Simulation summary

- trimethylsilylated α-cristobalite SiO2(101) (2.4 OSiMe3/nm², 2.4 OH/nm²), O atom (in a molecule with no bond to the surface; bonded to H and C; donating an H bond to O) of intact adsorbed acetic acid, adsorbate coverage of 0.61 per nm²: r2SCAN ΔSCF on r2SCAN+rVV10 geometries (remark: its lab check passed, but had no case like this; one of several forms of this termination; at best metastable, as a reacted form is lower) O 1s BE (vs. E_vac of the adsorbate-free surface, one-point calibration to experiment) 538.58 eV, O 1s binding energy shift relative to the substrate peak 1.31 eV, O 1s initial-state shift vs. the substrate line 1.06 eV, final-state (screening) contribution to the O 1s binding energy shift from the substrate line 0.25 eV
- OH-terminated m-HfO2(-111) (terminal OH: 2.3 nm⁻², bridging OH: 2.3 nm⁻²), surface O atom (bonded to 2 Hf, and to Si of the adsorbate; 0.6 Å below the adsorbate-free surface's top heavy atom) beside the adsorbed product of the step O-H* + SiMe3(NMe2) → O-SiMe3* + HNMe2, adsorbate coverage of 0.76 per nm²: r2SCAN ΔSCF on r2SCAN+rVV10 geometries (remark: its lab check passed, but had no case like this; the product may have lower forms) O 1s BE (vs. E_vac of the adsorbate-free surface, one-point calibration to experiment) 536.08 eV, O 1s binding energy shift relative to the substrate peak 0.88 eV, O 1s initial-state shift vs. the substrate line 0.25 eV, final-state (screening) contribution to the O 1s binding energy shift from the substrate line 0.63 eV